DFT results

With r2SCAN, we obtain for ScTi2Pd2In3 in No. 38 a magnitude of CQ(Ti) of 19.7 MHz, a max. NQR freq. (Ti) of 4.10 MHz, an EFG Vzz (Pd) of 4.68 ×10²¹ V/m², an asymmetry parameter η of the Pd EFG tensor of 0.95, a magnitude of CQ(Pd) of 74.8 MHz and a max. NQR freq. (Pd) of 19.9 MHz.
Calculations on Ta2CoRh in P4/mmm with r2SCAN yield a magnitude of CQ(Co) of 11.8 MHz, a max. NQR freq. (Co) of 2.54 MHz, an EFG Vzz (Rh) of 3.26 ×10²¹ V/m² and an asymmetry parameter η of the Rh EFG tensor of 0.00.